Simulation summary

At the PBEsol ΔSCF on r2SCAN+rVV10 geometries level, a Sn atom (in C5H15N2O3Sn; bonded to O and 2 N, and to O of the surface) of the adsorbed product of the step O-SnMe(NMe2)2* + O3 → O-Sn(NMe2)2(OOOMe)* (earlier: SnMe(NMe2)3 binds at O-H and loses NMe2 as HNMe2) on (101) face of alpha-cristobalite SiO2 carrying 4.9 hydroxyls per square nanometre as single silanols (adsorbed at an areal density of 0.61/nm²) (remark: not checked against measurements; the product may have lower forms) shows a core-level Sn 3d5/2 binding-energy shift (relative to Sn bonded to 3 N and C in gaseous SnMe(NMe2)3) of 1.43 eV.
According to RPBE ΔSCF on r2SCAN+rVV10 geometries, a Sn atom (bonded to 4 N) of intact adsorbed Sn(NMe2)4 on clean TiN(100) (adsorbed at an areal density of 0.86/nm²) (remark: not checked against measurements; at best metastable, as a reacted form is lower) has a core-level Sn 3d5/2 binding-energy shift (relative to Sn bonded to 4 N in gaseous Sn(NMe2)4, after adding the adsorbate-free surface's work function) of -1.94 eV.